DFT results

r2SCAN run on Fe4As5Se3 (P1, triclinic) finished: volume per atom = 16.0 A^3/atom
r2SCAN+rVV10 run on Sc2HfTe2 (I4/mmm) finished: volume per atom = 26.1 A^3/atom
HSE06 run on KLaCuWO6 (P21/m, monoclinic) finished: volume per atom = 13.4 A^3/atom
r2SCAN run on Zn3Si5C2N6 (I-43m) finished: volume per atom = 10.3 A^3/atom